DFT-r2SCAN predicts that an O atom (bonded to 1 In and 2 Ga; 2.80 Å from the defect) at an O vacancy holding one H (charge -1; as H on metal; the missing O was bonded to 1 In and 2 Ga; nearest metals Ga at 1.9 Å, Ga at 2.0 Å, In at 2.3 Å, In at 3.0 Å and Zn at 3.5 Å) in amorphous In-Ga-Zn-O (In:Ga:Zn = 2:1:1) (remark: not checked against measurements; a learned potential made the glass; it may ionize in a larger cell; metals trap two of the electrons, and in HSE06 such forms are almost never as stable as charge +1; without the cell's charged background, about 0.2 eV higher per unit of positive charge; with the core hole its sign may differ) has an O 1s BE shift (initial state only) vs. mean O BE of the defect-free film of 0.00 eV and a ΔE_B(O 1s, initial state) with respect to the same site in the defect-free cell of 0.03 eV.
r2SCAN+rVV10 predicts that a wurtzite Ga0.67Sc0.33N(0001) film sandwiched between two Pd(111) electrodes under short-circuit boundary conditions (8-cation-layer monodomain film, minority cations ordered in zigzag chains, sharp interfaces, fcc Pd electrodes strained to the film lattice, layer index increasing in the direction of the polarization) (remark: not checked against measurements) has a mean Bader charge per cation in cation plane 7 of 1.70 e and a mean Bader charge per cation in cation plane 8 of 1.54 e.
HSE06 (partly with r2SCAN force constants) + T-matrix and Boltzmann transport gives the C(i) defect in α-Al2O3 [#167] (charge state -2, free-carrier scattering neglected, defect concentration 1 × 10²⁰ cm⁻³, directionally averaged) (remark: the same calculation in r2SCAN missed its lab check on dopants that give free carriers; the defect's scattering is probably a little low) a lattice thermal conductivity at 300 K with a boundary scattering length of 20 nm of 10.0 W/mK, a lattice thermal conductivity at 300 K with a boundary scattering length of 100 nm of 15.1 W/mK and a lattice thermal conductivity at 300 K with a boundary scattering length of 1000 nm of 21.6 W/mK.
rev-vdW-DF2 gives the band of the O-H stretch of hydrogen-bonded OH bonded to Hf and Si (one mode per cell) at the reacting site before the step O-HfCl3* + tBuOH → O-HfCl2(OtBu)* + HCl (earlier: HfCl4 binds at O-H and loses Cl as HCl) on α-cristobalite SiO2(101) slab bearing 4.9 single silanols (≡Si-OH) per square nanometer of surface (cell area 1.6 nm²) (remark: not checked against measurements) an IR intensity per cell with the field normal to the surface of 1.0 km/mol.
DFT-r2SCAN predicts that Ag [#225] ((001)[110] shear loading, all other σ_ij = 0) has a ρv² of the slowest elastic wave under 10.5% shear strain of 2.1 GPa.
rev-vdW-DF2 predicts that outward migration of F at the C54-phase TiSi2(131) surface with mixed Si/Ti termination (axes a < b < c, the most weakly bound atom of an adsorbed layer of 9.5 F atoms/nm² (7 per cell), with the others left on the surface, from its most stable site 2.15 to 4.3 Å deep to that up to 2.15 Å deep) (remark: not checked against measurements; metastable, as a structure with a displaced host atom lies lower; the saddle leads to a state with a displaced host atom; not the effective barrier, as the route passes a lower minimum that would trap the atom) has an energy of the saddle point relative to the starting site, without zero-point energy of 0.93 eV.
DFT-PBEsol gives the band of the rock of CH3 bonded to N (mixed with the antisymmetric deformation of CH3 bonded to N; the highest in wavenumber of 3 such; 2 modes per cell) at the reacting site before the step N-Hf(NH2)(NMe2)2* + NH3 → N-Hf(NH2)2(NMe2)* + HNMe2 (earlier: Hf(NMe2)4 binds at N-H and loses NMe2 as HNMe2, then NH3 replaces the grafted group's NMe2 with NH2, releasing HNMe2) on β-Si3N4(0001) (NH2: 6.0 nm⁻², NH: 6.0 nm⁻²) (cell area 1.5 nm²) (remark: such values missed their lab check in r2SCAN+rVV10) an intensity-weighted mean harmonic frequency of 1218 1/cm.
DFT-r2SCAN gives an O atom (bonded to 1 In, 1 Ga and 2 Zn; 2.84 Å from the defect) at interstitial H (charge -1; as H on metal; nearest metals Zn at 1.7 Å, Ga at 1.9 Å, Zn at 2.4 Å, Ga at 2.5 Å and In at 3.4 Å) in amorphous In-Ga-Zn-O (In:Ga:Zn = 1:2:1) (remark: not checked against measurements; a learned potential made the glass; usually not the lowest form at this charge; without the cell's charged background, about 0.2 eV higher per unit of positive charge; with the core hole its sign may differ) an O 1s BE shift (initial state only) vs. mean O BE of the defect-free film of 0.14 eV and a ΔE_B(O 1s, initial state) with respect to the same site in the defect-free cell of -0.04 eV.
RPBE predicts that a 4-atom In cluster on the bare TaC(100) surface (most stable configuration found, no reaction with the surface) (remark: the same calculation in r2SCAN+rVV10 missed its lab check; a cluster changed between flat and heaped in this method) has an average adatom–adatom binding energy per atom of the cluster, isolated-adatom reference (positive = attractive) of 0.34 eV, a detachment energy of one atom to an isolated adatom of 0.54 eV, a per-atom atomisation energy of the adsorbed cluster into gas-phase atoms, leaving the clean slab of 2.03 eV and a fragmentation energy into adsorbed clusters of 2 and 2 atoms of 0.38 eV.
PBEsol ΔSCF on HSE06 geometries predicts that an O atom (bonded to 1 Si at 1.53 Å; 0.0 Å from the defect's centre; 5.5 Å into the amorphous SiO2 from the interface) at an O dangling bond (backed by one Si) (charge -1; 5.5 Å into the amorphous SiO2 from the interface) in a stack of SiO2 on Si0.5Ge0.5(001) strained to Si (remark: atoms' shifts narrowly missed their lab check; one small model of the interface; the alloy is an ordered stand-in) has a ΔBE (O 1s, same atom, with defect minus without) of -4.95 eV, a contribution of initial-state effects to the oxygen 1s XPS shift compared with the same atom without the defect of -4.05 eV and a final-state contribution to the O 1s core-level shift relative to the same atom without the defect of -0.90 eV.
r2SCAN with a full core hole gives an O atom (neighbours Ga at 1.81 Å (which has 4 O), Ga at 1.92 Å (5 O), In at 2.15 Å (6 O)) in amorphous In-Ga-Zn-O (In:Ga:Zn = 1:4:1) (defect-free, melt-quenched sample 6, broadened by 1 eV, energy scale aligned to the experimental peak of ZnO) (remark: such values missed their lab check; a learned potential made the glass) an E_onset (O K-edge, σ = 0.25 Mb) of 532.23 eV, an absorption-weighted mean photon energy ⟨E⟩ at the O K edge from 528 to 548 eV of 538.76 eV, a location of the 1st of 3 maxima in the O K-edge absorption cross-section of 534.4 eV, an E_peak (O K-edge XAS, 2nd of 3 peaks) of 540.0 eV and an O K-edge XANES peak position (peak 3 of 3) of 543.0 eV.
DD-PBE0 gives F on O's site in amorphous In-Zn oxide (In:Zn = 1:2) (at an O site originally bonded to Zn at 1.93 Å, Zn at 2.07 Å, Zn at 2.07 Å, Zn at 2.15 Å, Zn at 2.16 Å) (remark: a learned potential made the glass; not checked against measurements; one site in one model) a Fermi level, counted upwards from the conduction band minimum, at which the ion takes two electrons and parts into a neutral O vacancy and a distant ion (charge +1) of 0.54 eV.
transition-state theory with Eckart tunneling on ωB97M-V//ωB97X-D3(BJ) predicts that the gas-phase formation of TiBr2I2 and HBr from TiBr3I and HI by protonolysis (remark: this method missed its lab check on rates) has a log₁₀ of the rate coefficient in cm³ molecule⁻¹ s⁻¹ at 100 °C in the high-pressure limit of -23.5, a log₁₀ of the rate coefficient in cm³ molecule⁻¹ s⁻¹ at 200 °C in the high-pressure limit of -21.3, a log₁₀ of the rate coefficient in cm³ molecule⁻¹ s⁻¹ at 300 °C in the high-pressure limit of -19.7 and a log₁₀ of the rate coefficient in cm³ molecule⁻¹ s⁻¹ at 400 °C in the high-pressure limit of -18.6.
DFT-HSE06 predicts that oxygen vacancy near the HfO2/GaN(0001) interface (Ga-face (0001) GaN/a-HfO2 interface 1, site 3.3 Å into the HfO2, bonded to 4 Hf) (remark: one site in one model; this method missed its lab check) has an isotropic Hf-177 hyperfine coupling constant of the atom with the largest spin density, charge state +1 of 67.7 MHz.
transition-state theory on RPBE with PBEsol's prefactor gives a single Nb adatom at an A step (with a square microfacet) of Pd(111) (remark: the same calculation in r2SCAN+rVV10 missed its lab check on barriers; the adatom is metastable, as it's lower once it enters or rearranges the surface; the program warned about an electronic state; the slab's magnetism may be an artefact; the prefactor is assumed, and may be tenfold off) a per-path rate constant for interlayer exchange down the step at 25 °C of 7.6e+07 s⁻¹, a per-path rate constant for interlayer exchange down the step at 100 °C of 6.8e+08 s⁻¹, a per-path rate constant for interlayer exchange down the step at 250 °C of 8.3e+09 s⁻¹ and a per-path rate constant for interlayer exchange down the step at 400 °C of 3.3e+10 s⁻¹.
r2SCAN+rVV10 gives a Mo atom (bonded to 8 C, and to 4 W of the surface) of intact adsorbed Mo(C6H6)2 on pristine W(110) (0.88 nm⁻² coverage) (remark: partly dissociated, with a bond stretched by over 18%) a shortest Mo–C bond length of 2.26 angstrom, a longest Mo–C bond of 2.42 angstrom, a shortest Mo(adsorbate)–W(surface) bond length of 2.63 angstrom, a max. Mo-W bond length (adsorbate-substrate) of 3.00 angstrom and a vertical distance above the highest heavy atom of the adsorbate-free surface of 2.2 angstrom.
DFT-r2SCAN predicts that an unsupported (0001) film with a thickness of 2.99 nm, made of Cu2Al3 [#164] (conduction along [11-20] at 300 K, partitioned by atomic-sphere projection weights, slab of 30 atomic layers cleaved to leave Al 0.95 Å above the underlying Cu plane on each face) (remark: magnetic here, unlike the bulk, perhaps spuriously; another spin state competes) has a relative surface-state contribution to the ballistic conductance (states with over 75% weight within 5 Å of the surface) of 1 %.
DFT-r2SCAN gives the (111) surface of CdSe [F-43m] (21.2 Å slab, with a stepped cut in a cell of 8.67 × 8.67 Å at 60°, on one of the slab's two faces, for the Se atom 1.05 Å below the outermost atom) (remark: may depend on the slab's thickness) a Bader effective charge Q of -0.83 e and a closest Se-Cd contact of 2.614 angstrom.
HSE06 ΔSCF on r2SCAN+rVV10 geometries predicts that a C atom (bonded to 3 H and N; one of 6 alike) of intact adsorbed HfCp(NMe2)3 on hydroxylated monoclinic ZrO2(-111), with 4.5 bridging OH per nm² (coverage 0.75 per nm²) (remark: not checked against measurements; partly dissociated, with a bond stretched by over 18%; at best metastable, as a reacted form is lower; a bond of the surface opens) has a C 1s core-level shift relative to C bonded to 3 H and one N in gas-phase CpHf(NMe2)3 of -1.11 eV.
DFT-HSE06 gives the Zr(La)-Y(La) associate in hexagonal La2O3 [#164] (charge 0, spin 1/2, about Cs symmetry, nucleus: La with 7 O at 2.38 to 2.68 Å, 4.0 Å from the atom with the most spin, mean of 2 alike) (remark: this charge is never the stable one; the isotropic part lacks core polarization) a smallest-magnitude principal value of the ¹³⁹La hyperfine tensor of 15.7 MHz, an intermediate-magnitude principal value of the ¹³⁹La hyperfine tensor of 16.5 MHz and a largest-magnitude principal value of the HFC tensor A(¹³⁹La) of 17.4 MHz.
r2SCAN-D4//ωB97X-D3(BJ) gives the CoCl2···CH3CH2I precursor complex on the gas-phase oxidative-addition pathway to Co(C2H5)Cl2I (quartet PES) (remark: not checked against measurements) a H − H(separated reactants) at 298 K of -68.6 kJ/mol.
r2SCAN+rVV10 predicts that polar o-Hf0.5Zr0.5O2 with 6.25% of the cations replaced by Sn ((001)-oriented film at 0% biaxial strain, single Hf15Zr15Sn2O64 special quasirandom structure) has a mean bond length at Sn sites of 2.114 angstrom.
HSE06 on r2SCAN geometries gives an O atom (bonded to 2 In and 2 Zn; 1.84 Å from the defect) at interstitial H (charge +1; as a hydroxyl; nearest metals In at 2.4 Å, Zn at 2.4 Å, In at 2.7 Å, Zn at 2.7 Å and In at 2.7 Å) in a-InZnO (In:Zn = 1:1) (remark: such values missed their lab check; a learned potential made the glass) a ¹⁷O NMR quadrupolar coupling parameter C_Q of -2.80 MHz.
r2SCAN+rVV10 gives the reaction SiHCl3(g) + H* → SiHCl2* + HCl(g) (exchange with a surface group; the two bonds swap partners) at a surface Ge atom on Ge(001)-(2×1):H (2.56 nm² surface cell) (remark: not checked against measurements) an adsorption energy before reaction (negative if bound) of -0.32 eV, a reaction energy from separated reactants to separated products of 0.44 eV, a reaction energy ΔE, separated reactants → adsorbed products (before desorption) of 0.23 eV and a desorption energy E_des (gaseous product) of 0.21 eV.